| crystal | symmetry | method | result | experiment |
|---|---|---|---|---|
| Cs2Hg(SeO3)2 | R-3m | r²SCAN | shear modulus 8 GPa; Young's modulus 22 GPa | - |
| Sr2PdWO6 | P21/c | r²SCAN | net moment 0.00 μB/atom | - |
| CoKP | P4/nmm | r²SCAN+rVV10 | volume 24.0 Å³/atom | - |
| KPdF3 | Fd-3m | r²SCAN | largest atomic moment 1.39 μB; magnetisation 0.00 T; lead of parallel spins over the best other order -40.8 meV per magnetic atom | - |
| Ta8GeTe | P4/nmm | GGA-PBE | density 14.25 g/cm³; energy above competing phases 29 meV/atom; cohesive energy 7.27 eV/atom; states at Fermi level 0.73 per eV per atom | - |
| Bi2TlO4I | P4/mmm | optB86b-vdW | energy of formation -1.06 eV/atom | - |
| chromium arsenate | Cm | r²SCAN+U | energy of formation -1.79 eV/atom | CrAsO4 (phase not stated): formation enthalpy = -1062.1 kJ/mol (298.15 K) |
| Mg2Cu2ZnSi | C2/m | r²SCAN | energy of formation -0.17 eV/atom | - |
| Li2NiW2O8 | P-1 | r²SCAN+U | energy of formation -2.18 eV/atom | - |
| Tl2CuNiCl6 | I4/m | r²SCAN+U | energy of formation -0.98 eV/atom | - |
| N2S3As2F12 | P1 | r²SCAN+D3 | volume 14.1 Å³/atom | - |
| SrMnOF4 | Imma | r²SCAN+U | net moment 0.00 μB/atom | - |
| palladium(II) fluoride | Pa-3 | r²SCAN | theoretical band gap 1.22 eV | - |
| SrCsSb | P4/nmm | HSEsol | volume 46.5 Å³/atom | - |
| B2H6 | P21/c | r²SCAN+rVV10 | energy of formation -0.04 eV/atom | - |
| AuAgBr4 | C2/c | r²SCAN+rVV10 | density 6.42 g/cm³; energy above competing phases 42 meV/atom; cohesive energy 2.40 eV/atom | - |